Formula & Space group & Method & Result \\
\hline
Cs3Bi7Se12 & Cm, No. 8 & r2SCAN shifted to the HSE06 gap + spin-orbit coupling & n(0) 3.66; high-frequency dielectric constant 13.4; refractive index n (λ = 589 nm) 4.43; birefringence in the long-wavelength limit 0.367; optical anisotropy Δn (589 nm) 0.434; energy at which direct absorption first reaches 1 per micrometre 0.79 eV \\
Ba2AgF8 & Immm, No. 71 & r2SCAN shifted to the HSE06 gap & n(0) 1.76; high-frequency dielectric constant 3.10; refractive index n (λ = 589 nm) 1.84; birefringence in the long-wavelength limit 0.338; optical anisotropy Δn (589 nm) 0.406; Abbe number 11 \\
Cr8O21 & P-1 & r2SCAN+U shifted to the HSE06 gap & n(0) 2.23; high-frequency dielectric constant 4.99; refractive index n (λ = 589 nm) 2.40; birefringence in the long-wavelength limit 0.084; optical anisotropy Δn (589 nm) 0.096; energy at which direct absorption first reaches 1 per micrometre 2.69 eV \\
Na2BaNpBr8 & P2/m, No. 10 & r2SCAN+rVV10 shifted to the HSE06 gap & n(0) 1.81; high-frequency dielectric constant 3.27; refractive index n (λ = 589 nm) 1.89; birefringence in the long-wavelength limit 0.044; optical anisotropy Δn (589 nm) 0.030; energy at which direct absorption first reaches 1 per micrometre 2.33 eV \\